| Compound | Space group | Method | Result |
|---|---|---|---|
| ordered Rb0.5K0.5AlF4 | Cmmm | DFT (PBEsol) | highest zone-center phonon frequency of the computed cell 661.4 cm^-1 |
| MoO9Te2 | P-3m1 | PET-OMAD-S (machine-learned potential) | highest zone-center phonon frequency of the computed cell 913.8 cm^-1 |
| NbO4Sc | Cmc21 | MACE-MPA-0 (machine-learned potential) | highest zone-center phonon frequency of the computed cell 928.4 cm^-1 |
| BiKO3 | R-3c | MACE-MPA-0+D3(BJ) (machine-learned potential) | highest zone-center phonon frequency of the computed cell 654.1 cm^-1 |
| MoO3 | P4/nmm | PET-OMAD-S (machine-learned potential) | highest zone-center phonon frequency of the computed cell 978.3 cm^-1 |
| MoO9W2 | P-3m1 | RPBE | highest zone-center phonon frequency of the computed cell 997.8 cm^-1 |
| GaO3Y | R-3c | SevenNet-0 (machine-learned potential) | highest zone-center phonon frequency of the computed cell 660.9 cm^-1 |
| ordered Sn0.5Ge0.5O2 | Cmmm | DFT-LDA | highest zone-center phonon frequency of the computed cell 797.4 cm^-1 |
| BCs2GaSe6 | P21 | SevenNet-0 (machine-learned potential) | highest zone-center phonon frequency of the computed cell 509.0 cm^-1; CsBSe3–CsGaSe3 mixing energy (P21/c endmembers as reference) 4.762 meV atom⁻¹ |
| ordered Zn0.5Cd0.5Se0.5Te0.5 | Cm | DFT (PBEsol) | highest zone-center phonon frequency of the computed cell 211.5 cm^-1; Cd2SeTe–Zn2SeTe mixing energy (P3m1 endmembers as reference) 15.06 meV atom⁻¹ |
| Cs2IBr | P4/mmm | DFT (PBE) | highest zone-center phonon frequency of the computed cell 71.99 cm^-1; CsBr–CsI mixing energy (Pm-3m endmembers as reference) 12.66 meV atom⁻¹ |
| ordered In0.5Ga0.5As0.5P0.5 | Pmn21 | PET-MAD-S 1.6 (machine-learned potential) | highest zone-center phonon frequency of the computed cell 341.4 cm^-1 |
| Hf2SnSiO8 | Pmm2 | SevenNet-l3i5 (machine-learned potential) | highest zone-center phonon frequency of the computed cell 1024 cm^-1 |
| ordered Ba3Si0.5Ge0.5O5 | I-42m | SevenNet-0 (machine-learned potential) | highest zone-center phonon frequency of the computed cell 835.8 cm^-1 |
| MgO | P42/mnm | DFT (PBE) | highest zone-center phonon frequency of the computed cell 602.3 cm^-1 |
| Ba2SrZrTi2O9 | P-3m1 | DFT (PBEsol) | highest zone-center phonon frequency of the computed cell 789.4 cm^-1 |